Simulation summary

SrYAuSe3 (space group P21/m)
functional: LDA
mean electron effective mass: 0.19 electron masses

rhombohedral Cs3Rb2CuBiSb (space group R3m)
functional: BLYP
mean electron effective mass: 0.14 electron masses

monoclinic MnPdO4 (space group C2/m), 2D sheet, 1L
functional: r²SCAN
remark: not the ground state; doubtful
mean electron effective mass: 1.53 electron masses

orthorhombic Cu2Al4AsPSe4 (space group C222)
functional: optB88-vdW
mean electron effective mass: 0.18 electron masses

BiSeI (space group P21/m)
functional: LAK
mean electron effective mass: 0.28 electron masses

BiInSb2Se6 (space group Cm), sheet, 1 layer
functional: HSE06+D3
mean electron effective mass: 0.16 electron masses

monoclinic Mo2S2SeTe (space group C2/m), 2D sheet, layer count 3
functional: TASK
remark: doubtful
mean electron effective mass: 0.60 electron masses

tetragonal Cs2AgBiCl6 (space group I4/m)
functional: SG4
mean electron effective mass: 0.38 electron masses